First-principles data

SiO2(101) (α-cristobalite, OSiMe3: 2.4 nm⁻², OH: 2.4 nm⁻²), C atom (in C6H10; bonded to 2 H and 2 C; one of 2 alike) of reacted 3-hexyne (turned into C7H13 (with CH3 from the slab, on Si)), adsorbate coverage of 0.61 per nm² | HSE06 ΔSCF on r2SCAN+rVV10 geometries (remark: its lab check passed, but had no case like this; one of several forms of this termination; other products may be lower) | C 1s binding energy (referenced to the vacuum level of the adsorbate-free surface, calibrated to one measured line) 289.18 eV